Calculated properties

SnTiBr6 [C2/m] / rev-vdW-DF2 / shear modulus (Hill average): 10.38 GPa / Young's modulus (Hill average): 26.48 GPa / Poisson's ratio (Hill average): 0.276
LaNiGe [P63/mmc] / PET-OMat-S (machine-learned potential) / shear modulus (Hill average): 23.94 GPa / Young's modulus (Hill average): 65.49 GPa / elastic constant C11: 124.6 GPa / elastic constant C12: 91.12 GPa / elastic constant C13: 55.99 GPa / elastic constant C33: 103.8 GPa
Pt2NiAg3 [C2/m] / PET-OMat-S (machine-learned potential) / shear modulus (Hill average): 50.30 GPa / Young's modulus (Hill average): 135.8 GPa / Poisson's ratio (Hill average): 0.349 / longitudinal speed of sound in a polycrystal: 3.990 km/s / transverse speed of sound in a polycrystal: 1.919 km/s / elastic Debye temperature: 256.8 K
rhombohedral Pt4Au3 [R3, No. 146] / EAM (force field) / shear modulus (Hill average): 37.03 GPa / Young's modulus (Hill average): 105.4 GPa / elastic constant C11: 288.0 GPa / elastic constant C12: 203.9 GPa / elastic constant C13: 191.9 GPa / elastic constant C33: 294.4 GPa
monoclinic Cu4TiPbS4Se2 [Cm, No. 8] / PET-MAD-S 1.6 (machine-learned potential) / shear modulus (Hill average): 18.31 GPa / Young's modulus (Hill average): 50.36 GPa / Poisson's ratio (Hill average): 0.375 / longitudinal speed of sound in a polycrystal: 4.152 km/s / transverse speed of sound in a polycrystal: 1.856 km/s / elastic Debye temperature: 227.0 K
trigonal AlPSnS [P3m1, No. 156] / PET-OMAD-S+D3(BJ) (machine-learned potential) / shear modulus (Hill average): 29.49 GPa / Young's modulus (Hill average): 73.28 GPa / elastic constant C11: 105.5 GPa / elastic constant C12: 26.00 GPa / elastic constant C13: 22.13 GPa / elastic constant C33: 79.62 GPa
monoclinic Cu2CdSiS2Se2 [C2, No. 5] / PET-OMat-S (machine-learned potential) / shear modulus (Hill average): 26.44 GPa / Young's modulus (Hill average): 70.02 GPa / Poisson's ratio (Hill average): 0.324 / longitudinal speed of sound in a polycrystal: 4.603 km/s / transverse speed of sound in a polycrystal: 2.347 km/s / elastic Debye temperature: 283.0 K
rhombohedral Hf5Ga2B3 [R-3m, No. 166] / MACE-MPA-0 (machine-learned potential) / shear modulus (Hill average): 62.51 GPa / Young's modulus (Hill average): 156.5 GPa / elastic constant C11: 173.2 GPa / elastic constant C12: 81.30 GPa / elastic constant C13: 68.25 GPa / elastic constant C33: 165.5 GPa